At the GGA-PBEsol level, Pd_5 cluster on TiN(111) with NH at 100% of the next-layer N sites (lowest form found, unreacted with the surface) (remark: the same calculation in r2SCAN+rVV10 missed its lab check; an idealized termination) shows a binding energy per atom relative to isolated adatoms (positive = bound) of 1.00 eV, a detachment energy of one atom to an isolated adatom of 1.42 eV, an energy per atom relative to the bulk metal of 1.87 eV, a mean adsorption energy per atom relative to free atoms (positive = exothermic) of 2.58 eV and an energy required to break up into separate 3- and 2-atom clusters on the surface of 2.60 eV.